How well do first-principles methods describe SrPdF4 (I4/mcm)?

Density. Calculations give 4.736 g/cm³ with DFT (PBE), 5.03 g/cm³ with r2SCAN+rVV10, 5 g/cm³ with DFT (PBEsol), 4.88 g/cm³ with hybrid DFT (HSE06) and 4.95 g/cm³ with DFT (r2SCAN). Measurements give 4.97 g/cm³ (KBrF4 type, pycnometry) and 5 g/cm³ (KBrF4 type, X-ray).

Lattice constant c. Calculations give 10.8 Å with DFT (PBE) and 10.68 Å with DFT (r2SCAN). Measurements give 10.747 Å (KBrF4 type).

Lattice constant a. Calculations give 5.922 Å with DFT (PBE) and 5.827 Å with DFT (r2SCAN). In the lab it is 5.793 Å (KBrF4 type).